Calculated properties

hieratite (potassium fluorosilicate) by DFT (r2SCAN) => mass density 2.82 g/cc, ΔE vs. competing phases -79 meV/atom, crystal binding energy relative to isolated atoms 4.71 eV/atom [measured: density = 2.75 g/cm³ (hieratite)]
4-nm-thick Ga21In15N36 containing Li–O pairs by VASP (HSE06 on PBE+U geometries) => classical barrier for electron capture 0.133 eV, common logarithm of the Shockley–Read–Hall recombination lifetime -7.85 s
GaSe doped to 10^16.5 cm⁻³ with cadmium and grown at 900 °C with the anion chemical potential a fraction 1 of the way from the anion-poor to the anion-rich limit by VASP (PBEsol with hybrid band edges) => common logarithm of the number of holes per cubic centimeter 15.14, thermal ionisation energy of the acceptor 0.177 eV, supersaturation of the dopant -0.523 eV
CuAlO2 with Mg impurities at 10^16.6 cm⁻³, obtained under growth conditions of T = 880 °C, anion share 1 and Cu share 1 by VASP (PBEsol with hybrid band edges) => decimal logarithm of the compensation charge density in cm⁻³ 17.2, log10 of the solubility limit in cm⁻³ 19.98, supersaturation of the dopant -0.857 eV
Ho3Ru2Pt (P-3m1) by DFT-PBEsol (remark: 4f levels left out) => calculated energy gap 0.00 eV
Ga2SeS2 (Imm2) by r²SCAN+rVV10 => E_form -0.76 eV/atom
La-Cu-Bi compound LaCuBi2 (P4/nmm, tetragonal) by DFT-PBEsol => mass density 10.03 g/cc, electronic density of states at the Fermi level N(EF) 0.32 per eV per atom
Rb4PbU3O12 (Im-3m) by hybrid DFT (HSE06) => calculated energy gap 3.48 eV
(111)-oriented α-PbO2-type titanium dioxide surface by band alignment in G0W0 (on r²SCAN's bands) => G0W0 ionization potential 8.56 eV, EA (G0W0, most stable surface) 4.32 eV [measured: TiO2 (anatase, I41/amd): ionisation energy = 7.3 eV (valence band maximum relative to vacuum); TiO2 (rutile, P42/mnm): electron affinity = 4 eV (single crystal, vacuum-reduced n-type, derived using Au work function 4.9 eV, Au Schottky barrier height)]
vanadium molybdenum oxide V2Mo2O11 (P-1, triclinic), (1-10)-oriented surface by band alignment in G0W0 (on r²SCAN's bands) => EA (G0W0, most stable surface) 6.12 eV
U-Fe-Al compound UFe8Al4 (I4/mmm, tetragonal) by DFT (r2SCAN) => magnetic moment per atom 1.22 μB/atom
H–Si–O–Si(NH)–OCH3 dimer structure by VASP (PBE, half hole) => N 1s chemical shift -1.27 eV, ΔBE(Si 2p, right atom) 1.76 eV
lead bismuth fluoride Pb2BiF7 (Imm2, orthorhombic) by DFT (r2SCAN) => mass density 8.25 g/cc, ΔE vs. competing phases 69 meV/atom, crystal binding energy relative to isolated atoms 3.94 eV/atom
neptunium palladium germanide NpPd2Ge2 (I4/mmm, tetragonal), (101)-oriented surface by RPBE => DFT (RPBE) adsorption energy for H* 0.48 eV, *CO adsorption energy ΔE from RPBE -0.82 eV, RPBE adsorption energy difference ΔE_H − ΔE_CO 1.29 eV
lithium osmium oxide Li2OsO5 (R32, rhombohedral) by hybrid DFT (HSE06) => calculated smallest direct band-gap energy Eg,dir 3.29 eV
Rh6TlSb4 (P-6m2) by DFT (r2SCAN) => E_form -0.36 eV/atom
CdTe doped to 10^17 cm⁻³ with phosphorus and grown at 700 °C with the anion chemical potential a fraction 0.1 of the way from the anion-poor to the anion-rich limit by VASP (PBEsol) => common logarithm of the number of holes per cubic centimeter 16.96, thermal ionisation energy of the acceptor 0.0498 eV, decimal logarithm of the compensation charge density in cm⁻³ 15.34, supersaturation of the dopant -0.565 eV
chromium platinum phosphide CrPt5P (P4/mmm, tetragonal), (001)-oriented surface by RPBE => DFT (RPBE) adsorption energy for H* -0.23 eV, *CO adsorption energy ΔE from RPBE -0.96 eV, RPBE adsorption energy difference ΔE_H − ΔE_CO 0.73 eV
GaN, doped with 10^16.5 cm⁻³ Be, grown at 1400 °C with anion share 1 and 10^0 bar of hydrogen, annealed at 800 °C by our DFT code (r²SCAN) (remark: hydrogen from H2 or its compound with the anion, whichever gives it the lower chemical potential) => electron chemical potential at 300 K 0.230 eV, thermal ionisation energy of the acceptor 0.218 eV
CeThO4 (R-3m) by hybrid DFT (HSE06) => calculated energy gap 2.88 eV
barium aluminum silicide BaAlSi (P63/mmc, hexagonal) by r²SCAN+rVV10 => magnetic moment per atom 0.00 μB/atom
ordered Mg0.25Cd0.75Cl2 (R-3m, rhombohedral) by r²SCAN+rVV10 => cell volume per atom 24.1 Å³ per atom
copper dichromate (CuCr2O7) (Cmcm, orthorhombic), Va_O^{×} by r²SCAN+U => net moment change per monovacancy (ΔM_vac) 2 μB
BaLaY2In4 (P4/mmm), (001) surface by DFT-PBE => surface energy per unit area 0.59 J m⁻²